Simulation summary

La$_2$O$_3$ in Pnma by MACE-MPA-0 (machine-learned potential) => enthalpy of formation -3.5 eV/atom; vs lab value: La2O3 (A-type, P-3m1): formation enthalpy -1793.7 kJ/mol (298 K)